## monoclinic HfO2 (P21/c), interstitial Ni, charge -1, spin 1/2, about C1 symmetry, nucleus: Ni with 3 O at 1.94 to 2.14 Å and 5 Hf at 2.56 to 2.71 Å, part of the defect and with the most spin
HSE06 results
remark: transition-metal guests' couplings missed their lab check; this charge is never the stable one; much of the isotropic part may be the PAW potential's error; the orbital term is left out, and may be large
⁶¹Ni principal hyperfine coupling constant of smallest magnitude: 4.52 MHz
intermediate-magnitude principal value of the ⁶¹Ni hyperfine tensor: -101 MHz
largest-magnitude principal value of the ⁶¹Ni hyperfine tensor: -195 MHz
core-polarisation contribution to a_iso(⁶¹Ni): 55.0 MHz